First-principles data

La2PdTe in #166 | HSE03 | compression modulus: 56 GPa